crystal & case & functional & remark & shortest bond from adsorbate C to surface Ru [Å] & shortest bond from adsorbate H to surface Ru [Å] & longest C-C bond length within the adsorbate [Å] & longest Ru-C bond length within the adsorbate [Å] & C-H bond length within the adsorbate [Å] \\
\hline
Ru(EtCp)2 adsorbed on Ru(0001) precovered with 5.0 H per nm² & 1.59 nm² cell & rev-vdW-DF2 & the search may have missed a lower arrangement of the layer & 2.32 & 1.94 & 1.53 & 2.22 & 1.15 \\